amorphous InGaZnO4 generated with a cooling rate of 3 K/ps, Ga atom (bonded to 5 O at 1.89 to 2.04 Å), undefected host, quenched structure no. 3 by r²SCAN (remark: such values missed their lab check; a learned potential made the glass; the sign means little, as η is near 1) => ⁷¹Ga quadrupolar coupling constant C_Q -8.6 MHz, asymmetry parameter η of the electric field gradient tensor 0.90
(111) face of Si with one Si–H bond per top-layer atom, ordered monolayer of the alkene C13H26 (Si-H* + R-CH=CH2 → Si-CH2CH2R*, R = undecyl), 3.91 molecules/nm², 2 per cell by r2SCAN+rVV10 on rev-vdW-DF2 geometries (remark: this kind of calculation missed its lab check; such changes were mostly too negative) => work function shift relative to the uncoated surface, from the vacuum potential step in the absence of band bending -0.65 eV
amorphous HfO2 surface bearing 6.7 OH groups per nm², reaction C6H13S* + H* → HexSH at a full inhibitor layer of hexanethiol (bound by HexSH + OH* → C6H13S* + H2O; 4.2 per nm²), surface cell area 1.19 nm² by transition-state theory on ωB97M-V//r2SCAN+rVV10 (remark: r2SCAN+rVV10 missed its lab check on layers' densities and losses; one patch of a glass that a learned potential made; the loss may only thin the layer) => log10 of the net turnover frequency in s⁻¹ at 150 °C, neglecting competing reactions 3.4, log10 of the net turnover frequency in s⁻¹ at 250 °C, neglecting competing reactions 6.4, log10 of the net turnover frequency in s⁻¹ at 350 °C, neglecting competing reactions 8.3, log10 of the net turnover frequency in s⁻¹ at 450 °C, neglecting competing reactions 9.5
amorphous HfO2/amorphous In3GaZn2O8 heterostructure, O atom (bonded to 3 Hf at 2.04 to 2.15 Å; 4.3 Å into the amorphous HfO2 from the interface) in a stack by HSE06 ΔSCF (remark: atoms' shifts narrowly missed their lab check; one small model of the interface; includes this model's interface dipole) => O 1s XPS peak shift towards higher binding energy from the average position inside the amorphous In3GaZn2O8 -0.08 eV
Au ad-cluster of 2 atoms on Mo(110), most stable cluster geometry obtained, surface reaction not included by RPBE (remark: the same calculation in r2SCAN+rVV10 missed its lab check) => binding energy per atom relative to isolated adatoms (positive = bound) -0.01 eV, binding energy of one atom to the rest of the adsorbed cluster, relative to an isolated adatom (positive if bound) -0.02 eV, E_form per atom (vs. bulk metal) -0.68 eV, average energy per atom needed to remove all atoms of the cluster from the surface to vacuum as free atoms 3.14 eV
reaction 1/2 [RhCl3]2(g) + 3/2 HCHO(g) → Rh(s) + 3/2 CO(g) + 3 HCl(g) by CCSD(T) with measured sublimation enthalpies => ΔrH(298 K) -2.53 eV
TiAl3 intermetallic (space group I4/mmm), Pd on the Ti site by optB86b-vdW on r2SCAN geometries (remark: not checked against measurements) => Pd impurity formation energy, referenced to bulk Pd and bulk Ti 0.34 eV
metal–insulator–metal stack of o-Hf0.5Zr0.5O2 with W(001) as both electrodes, W atom (bonded to 1 O at 2.00 Å and 9 W at 2.65 to 3.32 Å; in the electrode's outer plane that the polarization points away from) in a stack by r2SCAN ΔSCF (remark: atoms' shifts narrowly missed their lab check; one small model of the interface) => W 4f7/2 core-level binding energy referenced to EF and calibrated against one experimental peak 30.92 eV, shift in W 4f binding energy from its average over the electrode's interior tungsten atoms -0.04 eV
amorphous phase of In-Ga-Zn-O with 10:1:1 cation stoichiometry, random O atom, no defects introduced by r2SCAN with a full core hole (remark: such values missed their lab check; a learned potential made the glass) => mean O K-edge absorption onset over 32 sites (cross-section threshold 0.25 Mb, 1 eV broadening, calibrated to the measured ZnO peak) 531.47 eV, O K-edge onset (σ = 0.25 Mb, 1 eV broadening, calibrated to expt. ZnO peak, min. of 32 sites) 530.87 eV, max E_onset of the O K edge (32 sites, σ_abs = 0.25 Mb, broadening 1 eV, aligned to exp. ZnO peak) 532.23 eV, 1σ scatter of the O K-edge XAS onset over 32 sites 0.39 eV, photon energy at which the O K-edge cross-section first reaches 0.25 Mb, averaged over the 3 sites bonded to 2 In and 1 Ga (1 eV broadening, calibrated to the measured ZnO peak) 531.60 eV, O K-edge XAS onset energy averaged over the 9 sites coordinated by 3 In (at a cross section of 0.25 Mb, broadened by 1 eV, aligned to the experimental ZnO peak) 531.14 eV
clean Ru(0001) surface after uptake of 4.0 N atoms/nm², reaction NH3(g) → N(surface) + 3/2 H2(g), 0.76 nm² supercell by r2SCAN+rVV10 (remark: this method missed its lab check) => mean energy change of the reaction on going from zero to this coverage -0.25 eV
Ce-doped monoclinic HfO2 (P21/c) with 6.25% of cation sites substituted, Hf30Ce2O64 SQS supercell, one configuration, matched to the polar phase's (111) plane at +2% biaxial strain, own lowest-energy orientation by LDA (remark: not checked against measurements) => theoretical energy gap (counting any defect levels) 2.32 eV
SiClI adsorbed on the Si-terminated CoSi2(111) surface by rev-vdW-DF2 => sum of net atomic Bader charges over the adsorbate 0.01 e, work function change upon adsorption at one adsorbate per 1.12 nm² -0.01 eV, highest unscaled harmonic adsorbate frequency ω_max 506 cm^-1
zinc-blende GeSi (space group F-43m), Y on Ge's site by HSE (remark: not converged with the cell's size; a charge may not be stable; not checked against measurements) => ZPL energy for electron capture by the 0 charge state 0.86 eV, structural relaxation energy after a defect of charge 0 captures an electron 0.26 eV, mean phonon energy Eph for capture of an electron by the 0 charge state 22 meV, lower-bound estimate of the Huang–Rhys parameter S for electron trapping in charge state 0 12.0, classical energy barrier to non-radiative electron capture by the defect in charge state 0 0.34 eV, emission maximum assuming radiative electron capture by a center of charge 0 0.60 eV
surface step CuCl* + B* → Cu* + BCl* on the Cu(111) surface by rev-vdW-DF2 (remark: this method puts whole depositions too far uphill) => reaction energy with each species adsorbed separately -0.99 eV
InGaZnO4 (space group R3m) doped with 1.4×10²¹ cm⁻³ Nb on 11.1% of the Ga sites, Ga and Zn on separate crystal planes, periodically arranged neutral dopants, cell fixed to the undoped r2SCAN one, site point group m, spin-orbit interaction omitted by r²SCAN (remark: the same calculation in HSE06 missed its lab check; another form is close in energy, and other methods may prefer it) => ΔEBM (pristine host, rigid-band model, equal electron density) 1.350 eV, optical effective mass of the undoped host in the rigid-band approximation at the same electron concentration 0.467 m_0, unscreened ħω_p (undoped host, rigid bands, same electron concentration) 2.01 eV
additional H atom in a-MoN, in one cell, at the most stable site, with nearby atoms N 1.03, Mo 2.48, N 2.61 Å away, without zero-point energy by RPBE on rescaled r2SCAN geometries (remark: not checked against measurements; a learned potential made the glass) => solution energy per atom at the most stable site relative to H2 gas -0.14 eV
methylated a-SiO2 slab modeling SiOCH, bearing 2.8 Si-CH3 groups and 1.4 OH groups per nm², RuO4 adsorbed on a full inhibitor layer of HCOOH (bound by HCOOH + OH* → CHO2* + H2O; 1.4 per nm²), less one molecule per cell,, surface cell area 1.45 nm² by transition-state theory on r2SCAN+rVV10 (remark: not checked against measurements; one patch of a glass that a learned potential made; the slab may have a lower form; with estimated vibrations) => Arrhenius activation energy Ea,des for desorption of the intact molecule, T = 250 °C 0.46 eV, log10 of the prefactor of molecular desorption in s⁻¹ at 250 °C 15.4, 150 °C rate constant for desorption as the intact molecule, as log10(k/s⁻¹) 9.9, 250 °C rate constant for desorption as the intact molecule, as log10(k/s⁻¹) 10.9, 350 °C rate constant for desorption as the intact molecule, as log10(k/s⁻¹) 11.6
amorphous phase of In-Ga-Zn-O with 1:1:4 cation stoichiometry, O atom (bonded to 1 In, 1 Ga and 1 Zn; 3.68 Å from the defect) at interstitial H (charge +1; as a hydroxyl; nearest metals Zn at 2.3 Å, Ga at 2.5 Å, Zn at 2.5 Å, In at 2.6 Å and Zn at 2.9 Å) by r²SCAN (remark: such values missed their lab check; a learned potential made the glass; includes a lasting rearrangement of the glass) => ¹⁷O quadrupolar coupling constant C_Q 5.04 MHz, asymmetry parameter η of the electric field gradient tensor 0.82
TiAl3-type TaGa3, r2SCAN-optimized geometry by r2SCAN + Boltzmann transport with a constant mean free path (remark: not checked against measurements) => three-axis-averaged transverse orbital Δρ/ρ(0) at Bℓ = 100 T nm (ℓ the mean free path) 3.8 %, three-axis-averaged transverse orbital Δρ/ρ(0) at Bℓ = 1000 T nm (ℓ the mean free path) 97 %, longitudinal orbital magnetoresistance Δρ/ρ at Bℓ = 100 T nm, averaged over three axes 1.2 %, longitudinal orbital magnetoresistance Δρ/ρ at Bℓ = 1000 T nm, averaged over three axes 11 %
aqueous reaction with reactants H2O and SnH3(SiH3) and products SiH3(OH) and SnH4, purely implicit solvation in pure water, undissociated molecules at 1 M by r2SCAN-D4/SMD//B3LYP-D4 (remark: checked against only a few measurements) => ΔG_rxn at 25 °C -54.1 kJ/mol
alpha-Al2O3 (space group R-3c), H in an interstitial position next to Mg on the Al site, charge -1, spin 1/2, about C3 symmetry, nucleus: O with 3 Al at 1.82 to 1.91 Å and 1 Mg at 1.99 Å, 2.1 Å from the atom with the most spin, mean of 3 alike by PBEsol on HSE06 geometries (remark: this charge is never the stable one; the sign means little, as η is near 1) => oxygen-17 quadrupole coupling constant (QCC) 1.99 MHz
the gas-phase reaction Ga(nPr)Cl2 → GaCl2 + nPr by CCSD(T)//PBE0-D3(BJ) (remark: not checked against measurements) => BDE_298 310.6 kJ/mol
bare TiN(100), reaction ZnEt2 → C4H9Zn* + H* (by C-H scission, on the surface's metal atoms; ZnEt2 = diethylzinc), 1.16 nm² cell, gas at 10 Pa by transition-state theory on rev-vdW-DF2//r2SCAN+rVV10 (remark: this method missed its lab check on sticking probabilities; assumes that the H is carried off) => log10 of the net turnover frequency in s⁻¹ at 150 °C, neglecting competing reactions -9.7, log10 of the net turnover frequency in s⁻¹ at 250 °C, neglecting competing reactions -8.0, log10 of the net turnover frequency in s⁻¹ at 350 °C, neglecting competing reactions -6.8, log10 of the net turnover frequency in s⁻¹ at 450 °C, neglecting competing reactions -5.9
α-AlF3(11-20), reaction Al(Me2amd)* + F* + H(Me2amd)(g) → Al(Me2amd)2* + HF(g) (Me2amd = N,N'-dimethylacetamidinate) at a top Al atom (originally bonded to 5 F), 1.39 nm² cell by ωB97M-V//r2SCAN+rVV10 (remark: not checked against measurements) => ligand-uptake reaction energy -0.48 eV